Crystal; System; Functional; Electron affinity [eV]
GeP; Ge-site Si (site 3 of 3) in a sheet, 1 in 18; PBE+D3; 4.2